We ran r2SCAN+rVV10 on an m-Hf0.5Zr0.5O2 (001) slab in vacuum (P21/c, 2 cation layers) (27 Å² in-plane cell with alternate Hf and Zr layers, 2 O replaced by 2 × 2 F at each of the two surfaces) (remark: not checked against measurements) and found that its cation interlayer relaxation Δd_1,2 vs. bulk (counted from the higher-E_vac surface) is 1.9 %. We ran r2SCAN+rVV10 on a slab model of the orthorhombic Pca21 HfO2 (101) surface (free-standing, 8 cation layers) (polar axis along c, 3 HCl adsorbed on each surface per 36 Å² cell) (remark: not checked against measurements; it may have no barrier to the lower form; only metastable) and found that its interlayer relaxation between cation layers 1 and 2 relative to the bulk (numbered from the positive polar surface) is 3.2 %, its interlayer relaxation between cation layers 2 and 3 relative to the bulk (numbered from the positive polar surface) is 16.8 %, its interlayer relaxation between cation layers 3 and 4 relative to the bulk (numbered from the positive polar surface) is -7.7 %, its interlayer relaxation between cation layers 4 and 5 relative to the bulk (numbered from the positive polar surface) is 2.9 %, its interlayer relaxation between cation layers 5 and 6 relative to the bulk (numbered from the positive polar surface) is 1.3 % and its interlayer relaxation between cation layers 6 and 7 relative to the bulk (numbered from the positive polar surface) is 1.4 %. We ran r2SCAN+rVV10 on I41/amd TiO2 (anatase) as a freestanding (100) slab 8 cation layers thick (2 by 1 cell, each surface having taken up 4 NH3 for every 72 Å²) (remark: not checked against measurements) and found that its percent change in the distance between cation planes 1 and 2 with respect to the bulk (counting inward from each surface and averaging the two) is -6.4 %, its percent change in the distance between cation planes 2 and 3 with respect to the bulk (counting inward from each surface and averaging the two) is 5.5 %, its percent change in the distance between cation planes 3 and 4 with respect to the bulk (counting inward from each surface and averaging the two) is -3.7 % and its percent change in the distance between cation planes 4 and 5 with respect to the bulk (counting inward from each surface and averaging the two) is 3.5 %.